Q: What does SevenNet-0 (machine-learned potential) give for MoTiGe [R3m] (remark: without LO-TO splitting)?
A: The highest-frequency Γ mode without LO–TO splitting is 296 cm⁻¹.